Calculated properties

compound, space group, case, functional, volume [Å^3/atom]
Nb2CN, "Imma, #74", uniaxial strain ∥ [100]: -0.5%, PET-OMat-S (machine-learned potential), 11.3
Ge3Si, P-6m2, +3% uniaxial strain along [0001], PBEsol, 22.6
Na2Li2OSe, "R3m, #160", at 6 GPa, SevenNet-0 (machine-learned potential), 15.0
GaAl2PAs2, "P3m1, #156", -, PET-MAD-S 1.6 (machine-learned potential), 22.0